With DD-PBE0 on HSE06 geometries, we obtain for Cd on Ga's site next to Cd on Ga's site in wurtzite GaN in P63mc (charge +1, spin 3/2, about C1 symmetry, nucleus: Cd with 4 N at 2.12 to 2.23 Å, part of the defect, 2.17 Å from the atom with the most spin) a spin density integrated over the atom's Voronoi cell of 0.066 electrons.

With HSE06, we obtain for a complex of an interstitial H atom and an interstitial H atom in ZrSiO4 in I41/amd, #141 (charge -1, spin 1/2, about C1 symmetry, nucleus: Si with 4 O at 1.61 to 1.64 Å, 3.69 Å from the atom with the most spin) (remark: this charge is never the stable one) a spin density integrated over the atom's Voronoi cell of 0.004 electrons, a PAW-sphere p spin population of the atom of 0.001 electrons and a d-orbital spin population in the atom's PAW sphere of 0.001 electrons.

Calculations on a complex of Au on a lattice site and S on a lattice site in Si (charge 0, spin 1/2, about Cs symmetry, nucleus: Si with 4 Si at 2.36 to 2.37 Å, 5.91 Å from the atom with the most spin, mean of 2 alike) with DD-PBE0 on HSE06 geometries yield a spin density integrated over the atom's Voronoi cell of 0.036 electrons.

With r2SCAN on HSE06 geometries, we obtain for Ba on Hf's site next to Nb on Hf's site in monoclinic HfO2 in P21/c (charge -2, spin 1/2, about C1 symmetry, nucleus: Nb with 7 O at 1.92 to 2.38 Å, part of the defect and with the most spin) a spin density integrated over the atom's Voronoi cell of 0.728 electrons.